Crystal; Symmetry; Method; Remark; Single-crystal elastic constant C44 [GPa]; Polycrystalline Poisson's ratio ν (Hill average); vL (polycrystal) [km/s]; Transverse wave speed cT in a polycrystalline solid [km/s]; θD from elastic constants [K]
Ta8Ni3C; P422; MACE-MPA-0 (machine-learned potential); -; 69.53; 0.373; 4.650; 2.094; 284.6
ZnIn4P4S; R3m; PET-OMat-S (machine-learned potential); -; 25.93; 0.282; 4.692; 2.583; 291.7
SrYPt2Zn2; P-3m1; BEEF-vdW; -; 22.54; 0.363; 3.232; 1.500; 178.0
MnCo2Al4; R-3m; MACE-MPA-0 (machine-learned potential); not the ground state; 69.41; 0.253; 6.871; 3.953; 550.9